Computed values

1. β-Si<sub>3</sub>N<sub>4</sub>(0001) with 6.0 NH<sub>2</sub>/nm² and 6.0 NH/nm², band of the rock of NH2 bonded to Hf and N (mixed with the twist of NH2 bonded to Hf and N; one mode per cell) at the reacting site after the step N-HfCl3* + N2H4 → N-HfCl2(NHNH2)* + HCl (earlier: HfCl4 binds at N-H and loses Cl as HCl), simulation cell of 1.5 nm²: rev-vdW-DF2 (remark: such values missed their lab check in r2SCAN+rVV10; the product may have lower forms; less sure, as it couples to atoms that were held) harmonic frequency 564 1/cm
2. amorphous InGaZnO<sub>4</sub> slab bearing 6.9 OH per square nanometer of surface, band of the Mo-O stretch of O bonded to Mo (one mode per cell) at the reacting site after the step O-MoO2Cl* + H2O → O-MoO2(OH)* + HCl (earlier: MoO2Cl2 binds at O-H and loses Cl as HCl), simulation cell of 1.2 nm²: rev-vdW-DF2 (remark: such values missed their lab check in r2SCAN+rVV10; one small patch, and a learned potential made the glass; the product may have lower forms) harmonic frequency 944 1/cm